DFT results

K3Ta2AsS11 (Cc, No. 9) / DFT-r2SCAN / C46 -1.4 GPa
Hf2Mn7 (C2/m) / DFT-r2SCAN / magnetization M 0.21 Bohr magnetons per atom
WSe2 (C2/m) / r2SCAN+rVV10 / position of the reflectivity dip 700 nm / R at the reflectance dip 31 %
Hf2PtGe2 (C2/m, No. 12) / DFT-r2SCAN / average interband dielectric loss factor ε″ over the 800–2500 nm band 33
RbPuOsO6 (Imma, No. 74) / DFT-r2SCAN / magnetization M 0.37 Bohr magnetons per atom
beta-diniobium carbide / DFT-r2SCAN / ε″ (interband, 3 eV) 16 / ε″ (interband, 5 eV) 11
BaLa4Sb5 (Immm) / r2SCAN+rVV10 / ε″ (interband, 0.5 eV) 12 / ε″ (interband, 0.75 eV) 9.3 / ε″ (interband, 1 eV) 9.6 / ε″ (interband, 1.25 eV) 9.1 / ε″ (interband, 1.5 eV) 8.2 / ε″ (interband, 2 eV) 6.9
CuTa2Te4 (Pm, No. 6) / DFT-r2SCAN / position of the reflectivity dip 680 nm / R at the reflectance dip 31 %